DFT results

At the DFT (LDA) level, zincblende GaN [F-43m] shows a me* of 0.16 mₑ. In experiments on GaN (F-43m), the electron mass is 0.15 m_e (zincblende, band edge).
At the DFT (LDA) level, CdZnSSe [P3m1] (+3% biaxial strain in the (11-20) plane) shows a me* of 0.08 mₑ.
According to WC, InAlBN3 [P3m1] has a me* of 0.24 mₑ.
According to rev-vdW-DF2, Sn2Ge2SSe3 [Pm] (+3.6% shear strain between [010] and [001]) (remark: doubtful) has a me* of 0.22 mₑ.